Task: estimate the r2SCAN meta-GGA result for rhombohedral ZnIr$_4$Sc$_3$ (space group R$\bar{3}$m, #166).
Answer: electronic density of states N(E$_F$) with SO coupling 0.35 per eV per atom and binding energy per atom relative to free atoms (SOC included) 5.76 eV/atom

Task: estimate the r2SCAN meta-GGA result for tetragonal AuAg$_2$Cu (space group P4mm, #99).
Answer: electronic density of states N(E$_F$) with SO coupling 0.27 per eV per atom